Simulation summary

- C interstitial at the coincidence-site interface between NiSi2(111) (Si-terminated) and TiN(111) (N-terminated), area per solute 0.88 nm², supercell with 7:12 surface cells, rotation angle 10.9°, in-plane strains in TiN of -2.8% and -2.8%: r²SCAN (remark: not checked against measurements; an idealized interface, with no sites tried inside the TiN) segregation energy from an interstitial site in bulk NiSi2 (negative if bound) (most stable site) -2.31 eV